Simulation summary

crystal	space group	case	method	a-axis lattice constant [Å]	c-axis lattice parameter [Å]	mean dopant-site bond length (CN = 12) [Å]	change in average atomic volume [%]
VIr₆Rh	#123	Ta substituting for vanadium, 1 out of 4	r2SCAN meta-GGA	3.832	7.677	2.725	0.999